Simulation summary

When a vacancy of Hf next to interstitial H in HfZrO4 [Pc] (polar orthorhombic phase, Hf and Zr in alternate (001) planes, charge -3, atom: Zr with 7 O at 1.94 to 2.28 Å, 3.4 Å from the defect) is calculated with DFT-r2SCAN, the ground-state Bader charge of Zr is 2.63 e and the change in Zr Bader charge relative to the perfect crystal is -0.04 e.